First-principles data

compound, symmetry, functional, formation enthalpy [eV/atom]
Ca5Ir3O12, P-62m, r2SCAN, -2.1
monoclinic hafnium tantalum antimonide (HfTaSb2), P21, PET-OMat-S (machine-learned potential), -0.2